Calculations on a sulfur atom occupying a nitrogen lattice site (S_N) (site 1 of 2) in Ga₃N₂As (space group P3m1) (1 out of 8) with r2SCAN yield a density of states within about 0.4 eV of the Fermi level of 0.112 states/eV per atom.
Calculations on the (100) surface of GaInP₂ (space group Pmn2₁) (film thickness 8.0 Å) with HSE06@PBE yield an ionization energy of 5.86 eV.